First-principles data

| Compound | Symmetry | Case | Theory | Remark | γ$_{surf}$ [J/m2] |
|---|---|---|---|---|---|
| Ru$_2$Ir$_2$Co(11$\bar{2}$0) surface | R3m, rhombohedral | 6.7 Å thick film | r²SCAN | doubtful | 2.92 |